Simulation summary

- Al2MoW5 [P-4m2]: TPSS density of states within about 0.4 eV of the Fermi level 0.399 states/eV per atom
- Cr4HfMo [F-43m]: optB86b-vdW density of states within about 0.4 eV of the Fermi level 1.117 states/eV per atom
- Ca3P4Pd4Sr [Pmm2]: LDA density of states within about 0.4 eV of the Fermi level 0.427 states/eV per atom
- AlS3Y4 [Cmmm], neutral vacancy on the Y sublattice (next to 2 Al and 4 S), supercell size: 32 atoms: PBEsol density of states within about 0.4 eV of the Fermi level 0.421 states/eV per atom
- S7TaTeW3 [P3m1], Se dopant on a S site (site 3 of 7), 1 out of 28: r²SCAN density of states within about 0.4 eV of the Fermi level 0.204 states/eV per atom
- Y2SiS [I41/amd]: r²SCAN density of states within about 0.4 eV of the Fermi level 0.196 states/eV per atom
- Sb8Te3 [C2/m]: rVV10 density of states within about 0.4 eV of the Fermi level 0.204 states/eV per atom
- Ag3Co2CuSn2 [R-3m], Pt dopant on a Cu site, 1 out of 4: BEEF-vdW density of states within about 0.4 eV of the Fermi level 0.601 states/eV per atom, spin polarisation near the Fermi level -35.16 %, largest spin moment on one atom 0.898 μB
- Al8CuIrPt2 [C222], neutral vacancy on the Pt sublattice (next to 8 Al and 2 Cu), supercell size: 36 atoms: r2SCAN-L density of states within about 0.4 eV of the Fermi level 0.406 states/eV per atom
- HfRh2Ga [I4/mmm]: r2SCAN+SOC density of states within about 0.4 eV of the Fermi level 0.275 states/eV per atom
- CaGe2MgNi [I-4m2], neutral O interstitial defect, supercell size: 25 atoms: PBEsol density of states within about 0.4 eV of the Fermi level 0.442 states/eV per atom
- C5CrHfTi3 [R3m]: rev-vdW-DF2 density of states within about 0.4 eV of the Fermi level 0.412 states/eV per atom
- CuO [P42/mmc], Ge substituting for O, 5% Ge: r²SCAN density of states within about 0.4 eV of the Fermi level 0.501 states/eV per atom
- Ca3Sr7 [P-1], Ba dopant on a Sr site (site 2 of 4), 1 out of 21: r²SCAN density of states within about 0.4 eV of the Fermi level 1.188 states/eV per atom
- As4CoFe [P2/m], neutral vacancy on the Co sublattice, supercell size: 24 atoms: r²SCAN density of states within about 0.4 eV of the Fermi level 0.283 states/eV per atom, spin polarisation near the Fermi level 6.54 %, net spin moment of the cell 2.645 μB, largest spin moment on one atom 0.947 μB
- In2Ni8P [P4/mmm], Se dopant on a P site, 1 out of 4: SG4 density of states within about 0.4 eV of the Fermi level 0.835 states/eV per atom
- Hf5Te8 [C2/m], neutral B interstitial defect, supercell size: 26 atoms: r²SCAN density of states within about 0.4 eV of the Fermi level 0.431 states/eV per atom
- AlB2-type B2Ti, Re dopant on a Ti site, 1 out of 8: LDA density of states within about 0.4 eV of the Fermi level 0.253 states/eV per atom
- rhombohedral CNi3: BLYP density of states within about 0.4 eV of the Fermi level 0.602 states/eV per atom
- Ir2PdY3 [C2/m]: PBEsol density of states within about 0.4 eV of the Fermi level 0.453 states/eV per atom
- Al6CoNi3Ru2 [P3m1], neutral vacancy on the Ni sublattice (site 1 of 3), supercell size: 36 atoms: HSE06 density of states within about 0.4 eV of the Fermi level 0.304 states/eV per atom
- Fe4PdNi7 [P-1]: OFR2 density of states within about 0.4 eV of the Fermi level 0.925 states/eV per atom, spin polarisation near the Fermi level -62.96 %, largest spin moment on one atom 2.850 μB
- AlTi3 [I4/mmm], neutral B interstitial defect, supercell size: 36 atoms: rev-vdW-DF2 density of states within about 0.4 eV of the Fermi level 1.062 states/eV per atom
- HfSeTe [C2/m], As dopant on a Se site, 1 out of 12: r2SCAN+D3(BJ) density of states within about 0.4 eV of the Fermi level 0.162 states/eV per atom